- B3 aluminum monophosphide, substitutional chromium impurity at the aluminum site: DD-RSH-CAM (remark: this method missed its lab check on levels) emission width at 300 K (electron capture at charge 0) 0.30 eV
- m-hafnium(IV) oxide, interstitial potassium: DFT-HSE06 (remark: the carriers may be the host's own; a lower state may be missing; this method missed its lab check on levels) emission width at 300 K (hole capture at charge 0) 0.50 eV
- zinc-blende carborundum, substitutional iron impurity at the carbon site: DFT-HSE06 (remark: this method missed its lab check on levels) emission width at 300 K (hole capture at charge +1) 0.46 eV
- wurtzite cadmium monosulfide, substitutional antimony impurity at the sulfur site: DFT-HSE06 (remark: not checked against measurements) emission width at 300 K (electron capture at charge 0) 0.37 eV
- wurtzite beryllium monoxide, substitutional vanadium impurity at the beryllium site: DD-RSH-CAM (remark: this method missed its lab check on levels) emission width at 300 K (hole capture at charge 0) 0.90 eV
- ferroelectric lithium metatantalate (space group R3c), interstitial ruthenium: DD-RSH-CAM (remark: a lower state may be missing; this method missed its lab check on levels) emission width at 300 K (hole capture at charge +2) 0.73 eV
- rutile (titanium(IV) oxide), interstitial ruthenium: DD-RSH-CAM (remark: a lower state may be missing; this method missed its lab check on levels) emission width at 300 K (hole capture at charge +3) 0.63 eV
- Al7BN8 (space group Cm), Ti on B's site, an ordered alloy: DFT-HSE06 (remark: this method missed its lab check on levels) emission width at 300 K (hole capture at charge 0) 0.67 eV